When LiLaPbP2 (space group Pmmm) is calculated with SevenNet-0 (machine-learned potential), the formation enthalpy is -0.71 eV per atom.
When InS (space group Pnnm) is calculated with MACE-MPA-0 (machine-learned potential) (remark: doubtful: it relaxed to a cell whose proportions differ from the given one's by over 8%), the compression modulus is 30 GPa.
When MoCo (space group R-3m) (+1.5% (0001) biaxial strain) is calculated with PBE, the volume is 13.7 A^3/atom.
When Sc2MnS4Cl2 (space group I4/mmm) is calculated with PBE, the total magnetic moment per atom is 0.33 μ_B/atom.
We ran GW (G0W0 from PBE) on CdI2-type SiS2 (space group P-3m1) and found that its calculated E_gap is 2.33 eV.
When In2SbBi (space group P21/m) is calculated with PBE, the calculated E_gap is 0.00 eV.
When Co4Cd8C (space group Fd-3m) is calculated with PBE, the maximum spin magnetic moment on a single atom is 0.420 μB.
When Eu3In2O5F2 (space group I4/mmm) (fixed Ba3In2O5F2 cell) is calculated with PBEsol (remark: doubtful), the density of states N(E) averaged over approximately EF ± 0.4 eV is 0.511 states/eV per atom and the spin polarization near EF is 87.24 %.